Simulation summary

We ran DFT (PBEsol) on the (001) surface of rock-salt YSb (Fm-3m) (6.1 Å film) and found that its surface energy is 0.63 J/m².